- (111) surface of germanium with every outermost atom terminated by a single hydrogen atom, etch step (*Ge)SiH2F → *GeF + SiH2(g) (SiH2 leaving), A_cell = 1.25 nm²: rev-vdW-DF2//r²SCAN+rVV10 (remark: r2SCAN+rVV10 missed its lab check on desorption; other bonds change too) reaction energy for infinitely separated products 3.54 eV
- interstitial hydrogen near the SiO2/Si(111) heterointerface, 3.4 Å from interface 1 in a-SiO2, bonded to 1 O for q = +1 and to 1 Si for q = -1: HSE06 hybrid DFT (remark: one site in one model; includes a wider rearrangement of the stack; its rebonding leaves an atom further out short of a bond; this method missed its lab check) thermodynamic transition level ε(+1/-1) relative to the Si valence band maximum 1.12 eV, depth of the (+1/-1) transition level below the Si conduction band edge 0.01 eV, +1/-1 CTL referenced to the VBM of amorphous SiO2 4.66 eV, E_CBM(a-SiO2) − ε(+1/-1) 2.81 eV
- MoSi2 [I4/mmm], vacancy-assisted gallium migration, substituting for Si, as a complex with a vacant Si site: PBEsol on r²SCAN geometries (remark: the same calculation in r2SCAN missed its lab check; may not be converged with the cell's size) diffusion activation energy at constant vacancy concentration 0.74 eV
- lone cadmium atom on a free-standing one-layer 1T-ZrS2 membrane with two S vacancies, one in each face and as near each other as possible, adatom at its binding site: r²SCAN+rVV10 electrons lost by Cd according to Bader charge analysis 0.07 e, minimum Cd–Zr distance 3.15 angstrom
- amorphous InGaZnO_x (In/Ga/Zn molar ratio 1/3/6), O atom (bonded to 2 In and 1 Zn; to 2 In and 2 Zn without the defect; 3.99 Å from the defect) at an O vacancy holding one H (charge -1; as H on metal; the missing O was bonded to 1 In, 1 Ga and 2 Zn; nearest metals Zn at 1.9 Å, Zn at 2.0 Å, Ga at 2.0 Å, In at 2.2 Å and Zn at 2.8 Å): r2SCAN meta-GGA (remark: such values missed their lab check; a learned potential made the glass; it may ionize in a larger cell; metals trap two of the electrons, and in HSE06 such forms are almost never as stable as charge +1; the sign means little, as η is near 1) ¹⁷O C_Q 5.15 MHz, electric field gradient asymmetry parameter 0.94
- an O vacancy in amorphous In-Sn-Zn oxide (In:Sn:Zn = 1:1:1), Fermi level at the conduction band minimum, against ½O2: HISS (remark: a learned potential made the glass; not checked against measurements) σ(E_f) over sites, q = +2 0.86 eV
- surface reaction Ru(CO)5(ads) → Ru(CO)4(ads) + CO(ads) on Ru(0001) at an initial CO coverage of 3.8 nm⁻², slab cell with a surface area of 1.59 nm²: harmonic transition-state theory on optB88-vdW//rev-vdW-DF2 (remark: the same calculation in rev-vdW-DF2 missed its lab check on clean surfaces' barriers; a ligand is bound by another atom than usual; it may split as it lands; the saddle is mainly another motion than the bond's breaking; may be too fast, as any rise to the separated fragments isn't counted) log10 of the forward rate coefficient in s⁻¹ at 200 °C 13.0, log10 of the forward rate coefficient in s⁻¹ at 300 °C 13.1, log10 of the forward rate coefficient in s⁻¹ at 400 °C 13.1
- LiNbO3-type LiTaO3, substitutional sodium impurity at the tantalum site, chemical potentials referenced to the elemental phases: HSE06 hybrid DFT (remark: a hybrid suits this metal reservoir poorly; not checked against measurements) formation energy at the VBM for charge state 0 12.28 eV
- (001)-oriented polar orthorhombic HfO2 (space group Pca2_1) between short-circuited (110)-oriented tungsten electrodes, 8 cation planes thick, bcc W strained to fit the film, abrupt single-domain model, polarization counted from cubic fluorite, with 1/2 O removed and 1/2 N added for each outermost cation at its top interface, at the top electrode: r²SCAN+rVV10 (remark: this method missed its lab check; includes any change in the interface's bonding) ΔΦB for electrons (P away from electrode − P toward electrode) 0.41 eV, effective charge-screening length l_eff 0.033 angstrom
- sublimation Ti2(C8H14NO2)2(OiPr)6(s) → Ti2(C8H14NO2)2(OiPr)6(g) (C8H14NO2 has SMILES COCCN=C(C)C=C(C)[O-]), molecular solid of P-1 symmetry, primitive cell containing 1 formula unit, packing assumed from the corresponding zirconium compound: r²SCAN+rVV10//rev-vdW-DF2 (remark: the same calculation in rev-vdW-DF2 missed its lab check on differences between like compounds) vibrationless sublimation energy Δ_subE at 0 K 199.8 kJ/mol, Δ_subH at 298 K 197.6 kJ/mol
- O2 on a GaAs(100)-(2×2) surface terminated by As-S heterodimers, non-dissociative adsorption, θ = 0.78 nm⁻²: r²SCAN+rVV10 (remark: not checked against measurements; at best metastable, as a reacted form is lower in r2SCAN+rVV10; a bond of the surface opens) ΔE_ads (negative means binding) -1.13 eV
- a single Re adatom at a B step (with a triangular microfacet) of Re(0001): r²SCAN+rVV10 (remark: this method missed its lab check on barriers) upper-terrace diffusion barrier (hopping) 0.505 eV, activation energy for adatom hopping along the foot of the step 0.560 eV, activation energy for hopping down over the step edge, starting at the upper edge 1.328 eV, ESB for a descending hop (descent transition state relative to terrace transition state) 0.843 eV, Ea for step descent by exchange (initial state at the upper step edge) 0.803 eV, saddle-point energy for step descent by exchange relative to the terrace-diffusion saddle point 0.318 eV
- amorphous In-Zn oxide (In:Zn = 1:1), Zn atom (bonded to 4 O at 1.84 to 2.06 Å), defect-free, quenched sample 5: r²SCAN with semicore states (remark: such values missed their lab check; a learned potential made the glass) ⁶⁷Zn NQCC (C_Q) -28.2 MHz
- reconstructed bare β-Ga2O3(010), recoil ejection of O from the surface, 50° off-normal (outward) kick at a random open azimuth to the topmost O with 2 O-Ga bonds to the surface, 9.368 eV, one trajectory, 1.37 nm² cell, 0 K: r²SCAN molecular dynamics O restoring force (t = 7.97 fs) 1.66 eV/Å, O restoring force (t = 17.2 fs) 1.89 eV/Å, O restoring force (t = 27.83 fs) 1.83 eV/Å, O restoring force (t = 43.35 fs) 0.92 eV/Å, O restoring force (t = 66.94 fs) 0.27 eV/Å
- diamond cubic Si, platinum–fluorine complex (Pt_Si–F_i), global-minimum configuration found for each charge state: DD-r²SCAN relaxation volume of the defect with charge -1, electron chemical potential at the VBM 6.0 Å³, relaxation volume (charge state -1, electron reservoir at the CBM) 8.7 Å³, biaxial strain coefficient of the defect formation energy ((001) plane, tensile positive), lowest value over all orientations, charge state -1, Fermi energy at the valence-band edge -115 meV/%, maximum dE_f/dε over defect orientations for biaxial tensile strain in the (001) plane, q = -1, EF at the VBM 90 meV/%, strain derivative of the defect formation energy for uniaxial stress along [110] (tensile strain positive), charge state -1, EF at the VBM, minimum over defect orientations -113 meV/%, strain coefficient of the formation energy (tension positive) for uniaxial loading along [110] with free lateral relaxation, most positive over orientations, charge -1, Fermi level at EV 109 meV/%
- NiSi2 [Fm-3m], substitutional lanthanum impurity at the silicon site, chemical-potential range limited by precipitation of the pure elements or by vacancies forming spontaneously, without other compounds as competing phases: optB86b-vdW on r²SCAN geometries (remark: not checked against measurements) dissolution energy of La from bulk La (Ni-rich) 2.03 eV, dissolution energy of La from bulk La (Si-rich) 2.52 eV
- baddeleyite-type HfO2, sulfur–tungsten complex (S_O–W_Hf), charge -1, spin 3/2, on the O site with 3 Hf at a mean 2.08 Å, about C1 symmetry, nucleus: Hf with 7 O at 1.99 to 2.28 Å, 3.84 Å from the atom with the most spin: HSE06 hybrid DFT (remark: hardly checked against measurements for such a metal; the isotropic part lacks core polarization) ¹⁷⁷Hf principal hyperfine coupling constant (smallest in magnitude) 4.47 MHz, ¹⁷⁷Hf A-tensor eigenvalue of intermediate magnitude 5.41 MHz, ¹⁷⁷Hf A-tensor eigenvalue of largest magnitude 5.66 MHz
- amorphous InZnO_x (In/Zn = 1/3), O atom (bonded to 2 In and 2 Zn; 2.71 Å from the defect) at an O vacancy holding two H (charge +2; as one H on metal and a hydroxyl; the missing O was bonded to 3 In and 1 Zn; nearest metals Zn at 1.7 Å, In at 2.0 Å, In at 2.6 Å, In at 3.0 Å and In at 3.6 Å): r2SCAN meta-GGA (remark: such values missed their lab check; a learned potential made the glass) ¹⁷O C_Q -3.06 MHz, electric field gradient asymmetry parameter 0.11
- otherwise H-covered Al0.5Ga0.5N(0001), reaction CH3* + H* → CH4(g) (recombinative desorption) at two neighbouring top atoms (Ga-CH3 and Ga-H), H on three top atoms in four, 1.02 nm² cell: transition-state theory on RPBE//r²SCAN+rVV10 (remark: r2SCAN+rVV10 missed its lab check on barriers; one random arrangement of the alloy) lg(k/s⁻¹) for passage through the transition state at 700 °C 1.7, lg(k/s⁻¹) for passage through the transition state at 900 °C 3.7, lg(k/s⁻¹) for passage through the transition state at 1100 °C 5.1
- Si2Cl6 on the Ni/Si-terminated (111) surface of NiSi at an initial CO coverage of 6.9 nm⁻², slab cell with a surface area of 1.16 nm²: r²SCAN+rVV10//rev-vdW-DF2 (remark: the same calculation in rev-vdW-DF2 missed its lab check on clean surfaces; the surface itself rearranges) binding energy to the surface (negative if bound) -0.64 eV, ΔE_ads relative to the clean surface (positive = weaker adsorption) -0.06 eV
- an extra C atom in amorphous Mo2C, in one cell, at the most stable site, with nearby atoms Mo 2.06, Mo 2.09, Mo 2.11, Mo 2.13, Mo 2.13, Mo 2.23 Å away: r2SCAN meta-GGA (remark: a learned potential made the glass) C vib. freq. (lowest of 3, fixed host) 592 cm⁻¹, ν2 of C (fixed host, ν1 ≤ ν2 ≤ ν3) 639 cm⁻¹, highest of the three normal-mode frequencies of carbon in a rigid host 703 cm⁻¹
- a 3-atom In cluster on monolayer 1T-SnS2, lowest flat-lying form: r²SCAN+rVV10 shortest intracluster In–In distance 3.88 angstrom, d_min to surface S 2.83 angstrom, cluster net charge from Bader analysis 1.91 e, Σm_Hirshfeld over the cluster atoms (spin only) 0.0 Bohr magnetons, cluster–substrate binding energy excluding the relaxation of the detached cluster (positive = bound) 5.16 eV
- conversion of adsorbed Ir(acac)3 into adsorbed Ir(CH3C(O)CC(CH3)O)(acac)2 plus adsorbed H on Ir(111) covered beforehand with 23.0 B per nm², 1.61 nm² cell, acac: acetylacetonate: harmonic transition-state theory on rev-vdW-DF2 (remark: this method missed its lab check on clean surfaces' barriers; the layer has a lower arrangement that the search missed; the barrier may be too high, as the path starts above the reactants' lowest state; the search may have missed a lower arrangement of the layer; may be too fast, as any rise to the separated fragments isn't counted) log10 of the forward rate coefficient in s⁻¹ at 200 °C -3.1, log10 of the forward rate coefficient in s⁻¹ at 300 °C -0.5, log10 of the forward rate coefficient in s⁻¹ at 400 °C 1.3, log10 of the reactive sticking coefficient at 300 °C -3.6
- Ni [Fm-3m], freestanding nanowire (growth direction [100], diameter 1 nm), 26 atoms per unit cell, T = 300 K, transport along the wire axis: DFT (PBEsol) (remark: not checked against measurements; a lower magnetic state may have been missed) ballistic Landauer conductance at μ − EF = -0.2 eV 12.0 G₀, ballistic Landauer conductance at μ − EF = -0.1 eV 11.7 G₀, ballistic Landauer conductance at μ − EF = +0.1 eV 12.0 G₀, ballistic Landauer conductance at μ − EF = +0.2 eV 11.9 G₀
- gaseous GaF2(OH), name: difluoro(hydroxo)gallium: binary-encounter-Bethe (BEB) theory on Hartree-Fock orbitals with an ωB97M-V threshold (remark: this method missed its lab check) peak electron-impact total ionization cross section (TICS) 6.04 Å²
- interstitial H near the interface of ZrO2/SiO2 on Si(001), 0.7 Å into the amorphous SiO2 from interface 2, the first interface of SiO2 with ZrO2, bonded to 1 O at charge +1, bonded to 1 Zr at charge -1, Fermi level at the VBM of Si, against H2 molecules: HSE06 hybrid DFT (remark: one site in one model; not checked against measurements) ΔHf (q = +1) -0.50 eV
- aqueous-phase Si–Br cleavage through HF attack on a SiH2(SiH3)–Br cluster representing silicon after halogen etching, 3 additional explicit H₂O, etchant at 1 mol L⁻¹, associative reaction path: DLPNO-CCSD(T)/CBS//B3LYP-D4 plus ωB97M-V/SMD solvation (remark: this method missed its lab check; no saddle was found, so a constrained structure stands in for it) ΔG_TS2 relative to the free reactants (Si-Br breaking, T = 25 °C) 10.7 kJ/mol
- amorphous In-Ga-Zn oxide (In:Ga:Zn = 2:3:1), In atom (bonded to 5 O; to 6 O without the defect; 1.97 Å from the defect) at an O vacancy (charge +2; the missing O was bonded to 1 In and 2 Ga; nearest metals In at 2.0 Å, Ga at 2.3 Å, Ga at 2.5 Å, Ga at 3.5 Å and Ga at 3.7 Å): r2SCAN meta-GGA (remark: such values missed their lab check, which had only other elements; a learned potential made the glass; includes a lasting rearrangement of the glass) QCC C_Q for In-115 161 MHz, electric field gradient asymmetry parameter 0.54
- ferroelectric Pca2_1 Hf0.5Zr0.5O2(001) film sandwiched between Ta-terminated TaN(111) electrodes under short-circuit conditions, 8 cation planes thick, ordered alloy, rock-salt TaN strained to fit the film, abrupt single-domain model, polarization counted from cubic fluorite, with 1/2 H added for each outermost cation at its top interface, polarized away from the top interface, at the interface that the polarization points away from: r²SCAN+rVV10 (remark: not checked against measurements) number of contacts from film Hf to electrode Ta, normalized by interface area 12.6 per nm², shortest Hf(film)–Ta(electrode) distance 3.03 angstrom, mean interfacial bond length between film Hf and electrode Ta 3.45 angstrom, number of contacts from film Zr to electrode Ta, normalized by interface area 13.9 per nm², shortest Zr(film)–Ta(electrode) distance 3.05 angstrom, mean interfacial bond length between film Zr and electrode Ta 3.58 angstrom
- Ti-site-substituted CaTiO3 in the perovskite structure (1 C per 8 f.u.), zero stress, P1, pseudocubic a ≤ b ≤ c: r²SCAN+rVV10 (remark: this method missed its lab check; the cell is polar, so this may be a frozen ferroelectric's response) ω_soft (E ∥ a) 103 cm⁻¹, soft-mode frequency ωs in the b direction 117 cm⁻¹, soft phonon frequency for polarization along c 87 cm⁻¹, a-axis soft-mode contribution normalized to the a-axis ionic dielectric constant 0.14, soft-mode fraction of the ionic dielectric constant along b 0.32, proportion of the ionic dielectric response along c arising from the soft phonon 0.21
- ordered Hf0.5Zr0.5O2 [Pc], magnesium–tantalum complex (Mg_Hf–Ta_Hf), chemically ordered alloy, most stable configuration at every charge state: DD-r²SCAN (remark: its two charges lie on unlike sites or axes; not checked against measurements) (-2/-1) CTL above the VBM 5.35 eV, pressure coefficient of the (-1/-2) transition level relative to the valence band maximum 19 meV/GPa, pressure coefficient of EC − ε(-1/-2) -5 meV/GPa
- zinc-blende CdTe, substitutional lead impurity at the cadmium site: DD-RSH-CAM (remark: spin-orbit coupling matters here, and is left out; a charge may not be stable) (+1/+2) CTL above the VBM 0.28 eV, (+1/+2) CTL below the CBM 1.69 eV